Computed values

Within WC, L10 AuPd is found to have an alloy formation energy referenced to the Fm-3m phases of palladium and gold of -72.83 meV atom⁻¹.